Calculated properties

interstitial B atom at the 3C-SiC(111)/tetragonal WSi2(110) coincidence interface with Si termination on the SiC side, one solute atom per 0.71 nm², matched at 4:9 surface cells, rotated by 0.2°, SiC strained by -1.7% and -2.5%
functional: DFT-r2SCAN
remark: not checked against measurements; an idealized interface, with no sites tried inside the SiC
minimum segregation energy over all sites, referenced to an interstitial site in bulk WSi2 (negative = attractive): -2.25 eV